Crystal	Symmetry	System	Theory	Remark	Result
HfAgGe₂ (hafnium silver germanide)	P4/nmm	(1 0 1) facet, 10.7 Å thick	r2SCAN	-	density of states within about 0.2 eV of the Fermi level 0.557 states/eV per atom
MgY₂Au intermetallic	P4/mmm	(1 1 0) facet, 10.4 Å thick	HSE06	-	density of states within about 0.2 eV of the Fermi level 0.636 states/eV per atom
Ta₂Pt intermetallic	I4/mcm	-	r2SCAN	-	density of states within about 0.2 eV of the Fermi level 0.628 states/eV per atom
Ir₃RhCo₄ intermetallic	R3m	-	LDA	-	density of states within about 0.2 eV of the Fermi level 1.245 states/eV per atom; spin polarisation near the Fermi level -32.18 %; largest spin moment on one atom 1.679 μB
Ag₉Cu intermetallic	P4/m	(1 1 0) facet, 9.0 Å thick	HSE06	-	density of states within about 0.2 eV of the Fermi level 0.273 states/eV per atom
SrAg2AlSe4	I222	(001) surface, 7.8 Å film	PBEsol	-	density of states within about 0.2 eV of the Fermi level 0.485 states/eV per atom
Ca₃ZrPd₄ intermetallic	P4/mmm	(1 1 0) facet, 4.8 Å thick	PBEsol	-	density of states within about 0.2 eV of the Fermi level 0.533 states/eV per atom
RuCu₂Al₆ intermetallic	P-3m1	(10-11) facet, 9.9 Å thick	r2SCAN+SOC	-	density of states within about 0.2 eV of the Fermi level 0.467 states/eV per atom
FeCo7	P-6m2	(11-20) surface, 3.7 Å film	HSE06	doubtful: the cells may differ in a second way, such as a distortion that only some of them made, so their differences needn't come from the stated change	density of states within about 0.2 eV of the Fermi level 0.207 states/eV per atom
ScPd4Ga2Al	R-3m	(10-10) surface, 6.3 Å film	PBEsol	-	density of states within about 0.2 eV of the Fermi level 0.554 states/eV per atom
In2Cu2Sn	C2/c	(001) surface, 5.7 Å film	HSEsol	-	density of states within about 0.2 eV of the Fermi level 0.345 states/eV per atom
GeNi₄Si(1 0 0) surface	Pmn2₁	3.7 Å thick	r2SCAN	-	density of states within about 0.2 eV of the Fermi level 0.946 states/eV per atom
AgZn₄ intermetallic	C2/m	(0 0 1) facet, 11.0 Å thick	r2SCAN+SOC	-	density of states within about 0.2 eV of the Fermi level 0.254 states/eV per atom
CrPd₄ intermetallic	I4/m	-	MS1	not the ground state	density of states within about 0.2 eV of the Fermi level 1.046 states/eV per atom; spin polarisation near the Fermi level 57.78 %; largest spin moment on one atom 3.281 μB
Ta6Nb5	C2/m	(001) surface, 18.5 Å film	HSE06	-	density of states within about 0.2 eV of the Fermi level 1.024 states/eV per atom
Al₃CoCu₂Sc₂Zr(0 1 0) surface	Amm2	5.7 Å thick	r2SCAN	-	density of states within about 0.2 eV of the Fermi level 0.821 states/eV per atom
InSb₂Te₄	R-3m	-	MS-PBEl	-	density of states within about 0.2 eV of the Fermi level 0.438 states/eV per atom
Ta₄W₅Mo intermetallic	P4/mmm	-	PBEsol	-	density of states within about 0.2 eV of the Fermi level 0.512 states/eV per atom; shear modulus (Hill average) 103.1 GPa; Young's modulus (Hill average) 274.6 GPa; elastic constant C11 432.1 GPa; elastic constant C12 205.3 GPa; elastic constant C13 183.5 GPa
Co₂AlSi₂ (cobalt aluminum silicide)	P-3m1	(10-10) facet, 13.5 Å thick	HSE06	-	density of states within about 0.2 eV of the Fermi level 0.264 states/eV per atom
Au₃Cu intermetallic	I4/mmm	-	HSE06	doubtful	density of states within about 0.2 eV of the Fermi level 0.204 states/eV per atom
IrInO₄ (iridium indium oxide)	I4₁md	(1 1 0) facet, 7.0 Å thick	r2SCAN	-	density of states within about 0.2 eV of the Fermi level 0.671 states/eV per atom
TiRuAgAl intermetallic	I-4m2	(1 0 0) facet, 7.5 Å thick	r2SCAN+rVV10	-	density of states within about 0.2 eV of the Fermi level 0.508 states/eV per atom
Sc₃CuAl₂ intermetallic	P4/mmm	(1 0 1) facet, 15.3 Å thick	PBEsol	-	density of states within about 0.2 eV of the Fermi level 0.740 states/eV per atom
Ta2CSb2	R-3m	-	HISS	-	density of states within about 0.2 eV of the Fermi level 0.343 states/eV per atom
Ni₂AuSn intermetallic	I4/mmm	(1 0 1) facet, 8.8 Å thick	PBEsol	-	density of states within about 0.2 eV of the Fermi level 0.585 states/eV per atom
HfTi2Al4	I4/mmm	(101) surface, 12.4 Å film	LDA	-	density of states within about 0.2 eV of the Fermi level 0.941 states/eV per atom
Cu₄Zn₅ intermetallic	I4/mmm	-	SCAN+rVV10	-	density of states within about 0.2 eV of the Fermi level 0.205 states/eV per atom
Hf₄ZrCo₅ intermetallic	P4/mmm	-	HISS	doubtful	density of states within about 0.2 eV of the Fermi level 0.247 states/eV per atom; spin polarisation near the Fermi level 74.80 %
PdAg4Sn	C2/m	(010) surface, 4.3 Å film	r2SCAN	doubtful	density of states within about 0.2 eV of the Fermi level 0.185 states/eV per atom
GePd₂Si	P2₁	-	PBEsol	-	density of states within about 0.2 eV of the Fermi level 0.296 states/eV per atom
CaAgGa4	C2/m	(110) surface, 10.2 Å film	v2-sregTM	doubtful: the cells may differ in a second way, such as a distortion that only some of them made, so their differences needn't come from the stated change	density of states within about 0.2 eV of the Fermi level 0.399 states/eV per atom
IrTe5	C2/m	(010) surface, 10.2 Å film	PBEsol	-	density of states within about 0.2 eV of the Fermi level 0.524 states/eV per atom